{"formula": "solid solution of ruthenium in gold", "xc": "r2SCAN", "slope of the stacking-fault energy [mJ/m² per at.%]": 5.122, "stacking-fault energy of the pure metal [mJ/m²]": 32.428, "volume added per dissolved atom [Å³]": -2.459}
{"formula": "Bi(0001) (R-3m)/SnS(100) (Pnma)", "xc": "r2SCAN+rVV10", "remark": "this method failed a lab check: work of separation", "work of separation [J/m²]": 0.38}